* cleavage of the Ge–H bond in the germanium cluster model Ge(GeH3)F2–H by HF in aqueous solution, 3 further explicit waters, etchant at 1 mol/L, associative path: r2SCAN-D4/SMD//B3LYP-D4 (remark: this method missed its lab check; ωB97M-V's barriers for Ge and SiGe are far above those from measured etch rates) Gibbs energy barrier at 25 °C (largest rise from the reactants or any minimum reached first) 90.8 kJ/mol, log10 of the Eyring rate per bond in s⁻¹ (25 °C, 1 mol/L of etchant) -3.1
* the aqueous oxidation of the Si-Si bond of Si(GeH3)(SiH3)(OH)-SiH3 (a cluster model of SiGe) by HO2⁻, 3 further explicit waters, etchant at 1 mol/L, multistep oxidation: r2SCAN-D4/SMD//B3LYP-D4 (remark: this method missed its lab check) Gibbs energy barrier at 25 °C (largest rise from the reactants or any minimum reached first) 38.3 kJ/mol, log10 of the Eyring rate per bond in s⁻¹ (25 °C, 1 mol/L of etchant) 6.1